First-principles data

Q: What does ωB97M-V//ωB97X-D3(BJ) give for the gas-phase dissociative electron attachment e⁻ + GeH3F → GeH2F⁻ + H (remark: not checked against measurements)?
A: The thermochemical threshold energy at 0 K is 1.48 eV.

Task: estimate the r2SCAN+rVV10 result for one Ag atom on free-standing monolayer 1H-MoSe2 with one Mo vacancy (at its deepest site).
Answer: distance from the sheet's mid-plane 0.00 Å, Bader charge of Ag 0.36 e, Hirshfeld moment of Ag 0.41 μB, net spin moment 5 μB and shortest Ag-Se distance 2.65 Å